Computed values

## CaMg₄S₅ (C2/m, #12)
r2SCAN results
average Bader charge of Ca: 1.49 e
average Bader charge of Mg: 1.71 e
average Bader charge of S: -1.67 e

## ScPt₂Cu (P4/mmm, #123)
r2SCAN results
average Bader charge of Sc: 1.69 e
average Bader charge of Pt: -0.91 e
average Bader charge of Cu: 0.13 e

## TbOs₂Si₂ (I4/mmm, #139)
r2SCAN results
orbital-resolved DOS at EF for Tb 5d (eV⁻¹ per Tb atom): 0.55
orbital-resolved DOS at EF for Os 5d (eV⁻¹ per Os atom): 0.68
orbital-resolved DOS at EF for Si 3p (eV⁻¹ per Si atom): 0.15

## Y₅Si₂B₈ (P4/mbm, #127)
r2SCAN results
ε1 at 633 nm: 4.8
imaginary part of the relative permittivity at 633 nm: 14

## TlFe₂SnO₆ (P1, #1)
r2SCAN+U results
⟨V_Bader⟩(Tl): 15.7 Å^3
⟨V_Bader⟩(Fe): 8.7 Å^3
⟨V_Bader⟩(Sn): 10.5 Å^3
⟨V_Bader⟩(O): 12.4 Å^3

## Nd₂Co₂Al (Immm, #71)
r2SCAN results
⟨V_Bader⟩(Nd): 21.5 Å^3
⟨V_Bader⟩(Co): 21.1 Å^3
⟨V_Bader⟩(Al): 17.4 Å^3

## La2Pd5Zn3 (Ibam)
r2SCAN results
enthalpy of formation: -0.70 eV/atom

## Ca3AsP (C2/c)
r2SCAN+rVV10 shifted to the HSE06 gap results
refractive index extrapolated to infinite wavelength: 2.65
electronic part of the relative permittivity (εel): 7.03
refractive index at 589 nm: 3.22
long-wavelength Δn: 0.036
Δn at 589 nm: 0.114
lowest photon energy with direct absorption coefficient α_dir ≥ 1 μm⁻¹: 2.09 eV

## Y₄RhAl₁₂ (Im3̄m, #229)
r2SCAN results
ωp: 3.47 eV
rms Fermi velocity ⟨v_F²⟩^(1/2): 6.06 ×10⁵ m/s
ρ0λ product: 25.9 ×10⁻¹⁶ Ω m²

## CsKPaCl₆ (P3̄1c, #163)
r2SCAN+rVV10 results
magnitude of CQ(K): 2.70 MHz
position of the highest-frequency peak in the potassium NQR spectrum: 1.35 MHz
electric field gradient (EFG) Vzz at chlorine nuclei: 3.36 ×10²¹ V/m²
EFG asymmetry (Cl): 0.64
magnitude of CQ(Cl): 6.64 MHz
position of the highest-frequency peak in the chlorine NQR spectrum: 3.54 MHz

## Ba3ScRhO6 (R-3c)
HSE06 results
calculated E_gap: 4.03 eV

## K8OI3Br3 (R-3m)
r2SCAN+rVV10 results
⟨V_Bader⟩(K): 22.5 Å^3
⟨V_Bader⟩(O): 23.9 Å^3
⟨V_Bader⟩(I): 59.6 Å^3
⟨V_Bader⟩(Br): 48.2 Å^3